Simulation summary

- hydroxylated α-Al2O3(0001), with 15.3 bridging OH per nm², loss peak (mostly the O-H stretch of OH bonded to two Al; the higher in wavenumber of 2 such) in the infrared difference spectrum (after less before, reacting groups only, field normal to the surface, 20 cm-1 line width) of the step O-H* + O-HfCl3* → (O)2HfCl2* + HCl (earlier: HfCl4 binds at O-H and loses Cl as HCl), 1.4 nm² cell: r2SCAN+rVV10 (remark: not checked against measurements; the product may have lower forms) lost infrared intensity, normalised to one cell and quoted for a single line of matching height 14 km/mol
- amorphous SiO$_{2}$ surface carrying 4.1 × 10¹⁴ OH/cm², loss peak (mostly the O-H stretch of OH bonded to Si) in the infrared difference spectrum (after less before, reacting groups only, field normal to the surface, 20 cm-1 line width) of the step O-H* + SiMe3(NMe2) → O-SiMe2(NMe2)* + CH4, cell area 1.5 nm²: r2SCAN+rVV10 (remark: not checked against measurements; one small patch, and a learned potential made the glass; noisy force constants; the product may have lower forms) lost infrared intensity, normalised to one cell and quoted for a single line of matching height 60 km/mol